Calculated properties

According to HSE06, Ba2SrMg in No. 216 (remark: doubtful) has a density of states within about 0.2 eV of the Fermi level of 0.827 states/eV per atom and a mean Fermi velocity of 2.952 10⁵ m/s.

At the PBEsol level, BaAu3Si in Pm-3m shows a density of states within about 0.2 eV of the Fermi level of 0.339 states/eV per atom, a shear modulus (Hill average) of 15.49 GPa, a Young's modulus (Hill average) of 43.50 GPa, a Drude plasma energy (mean over directions) of 6.066 eV, a resistivity times mean free path, ρλ (mean over directions) of 13.62 10⁻¹⁶ Ω m² and an energy relative to the I4mm structure of 85.59 meV/atom.

At the HSE06 level, GdIr2Ga2 in No. 139 (+2% strain applied along the [001] axis) shows a density of states within about 0.2 eV of the Fermi level of 0.395 states/eV per atom, a spin polarisation near the Fermi level of -9.27 %, a largest spin moment on one atom of 7.145 μB, an energy relative to the unstrained cell of 3.476 meV/atom and a uniaxial stress, positive in tension of 3.059 GPa.

According to PBEsol, La3SnN in No. 44 has a density of states within about 0.2 eV of the Fermi level of 0.696 states/eV per atom, a shear modulus (Hill average) of 19.45 GPa, a Young's modulus (Hill average) of 52.06 GPa, a Drude plasma energy (mean over directions) of 2.743 eV, a resistivity times mean free path, ρλ (mean over directions) of 23.98 10⁻¹⁶ Ω m² and a Poisson's ratio (Hill average) of 0.339.

At the HSEsol+SOC level, InAuNiSn in No. 156 ((11-20) plane strained biaxially by +1.5%) shows a density of states within about 0.2 eV of the Fermi level of 0.388 states/eV per atom, a mean Fermi velocity of 9.687 10⁵ m/s and a mean in-plane stress, positive in tension of 1.925 GPa.

At the HSE06 level, SrAlF6 in No. 225 shows a density of states within about 0.2 eV of the Fermi level of 1.515 states/eV per atom, a shear modulus (Hill average) of 10.08 GPa, a Young's modulus (Hill average) of 28.33 GPa, an elastic constant C11 of 114.0 GPa, an elastic constant C12 of 18.05 GPa and an elastic constant C44 of 0.43 GPa.

According to LAK, Ir2PtNiAl2 in No. 99 has a density of states within about 0.2 eV of the Fermi level of 0.662 states/eV per atom.

According to LDA, SnTe in No. 62 ((100) in-plane biaxial strain of -3%, no out-of-plane cell relaxation) has a density of states within about 0.2 eV of the Fermi level of 0.082 states/eV per atom.